Q: What does DFT (PBE) give for the point defect Va_Si^× in Mg2SnSiN4 (I-4) (32-atom cell)?
A: The net spin magnetization integrated over the cell is 4.002 μ_B.

Q: What does r2SCAN+D3(BJ) give for the point defect Al_i^× in GaAl4As3Sb2 (Cm) (30-atom cell) (remark: doubtful)?
A: The net spin magnetization integrated over the cell is 0.333 μ_B and the largest atomic spin magnetic moment is 0.008 μ_B.

Q: What does rSCAN give for the point defect Va_Si^× (site 1 of 2) in ordered Ge1.5Si1.5N4 (C2) (28-atom cell)?
A: The net spin magnetization integrated over the cell is 4 μ_B and the largest atomic spin magnetic moment is 0.281 μ_B.

Task: estimate the PBE+D3(BJ) result for the point defect Mg_Sn^× in magnesium tin nitride (R3m) (64-atom cell).
Answer: net spin magnetization integrated over the cell 1.998 μ_B and largest atomic spin magnetic moment 0.454 μ_B

Q: What does DFT (PBE) give for the point defect As_O in matlockite-type lanthanum oxychloride (1 in 8)?
A: The net spin magnetization integrated over the cell is 0.999 μ_B and the largest atomic spin magnetic moment is 0.324 μ_B.

Q: What does r2SCAN meta-GGA give for the point defect Va_Cd^× (site 1 of 3) in Cd5ZnO6 (P-3m1) (36-atom cell)?
A: The net spin magnetization integrated over the cell is 1.997 μ_B and the largest atomic spin magnetic moment is 0.201 μ_B.

Task: estimate the DFT-LDA result for a neutral P vacancy (next to 1 Ga and 3 In) in InGa2P3 (P3m1) (24-atom cell) (remark: doubtful: the moment doesn't fit the electron count, so bands are partly filled on this k-mesh).
Answer: net spin magnetization integrated over the cell 0.712 μ_B and largest atomic spin magnetic moment 0.151 μ_B

Task: estimate the r2SCAN+rVV10 result for the point defect Te_Sn^× in SnSb2Te4 (R-3m) (28-atom cell) (remark: doubtful: the moment doesn't fit the electron count, so bands are partly filled on this k-mesh).
Answer: net spin magnetization integrated over the cell 1.559 μ_B and largest atomic spin magnetic moment 0.364 μ_B

Q: What does PW91 give for the point defect La_Ba in Ba2SrO3 (P-3m1) (25% La) (remark: doubtful)?
A: The net spin magnetization integrated over the cell is 0.207 μ_B and the largest atomic spin magnetic moment is 0.030 μ_B.

Task: estimate the DFT (PBEsol) result for the point defect Va_Si^× in zircon (ZrSiO4) (36-atom cell).
Answer: net spin magnetization integrated over the cell 4 μ_B and largest atomic spin magnetic moment 0.709 μ_B

Task: estimate the r2SCAN meta-GGA result for the point defect P_Te (site 4 of 5) in Pb4Zn2SeTe5 (Pm) (20% P) (remark: doubtful).
Answer: net spin magnetization integrated over the cell 0.323 μ_B and largest atomic spin magnetic moment 0.067 μ_B

Q: What does DFT-LDA give for N substituting for S (next to 3 Zr) in HfZrS2Se2 (P3m1) (1 in 8) (remark: doubtful)?
A: The net spin magnetization integrated over the cell is 0.000 μ_B and the largest atomic spin magnetic moment is 0.000 μ_B.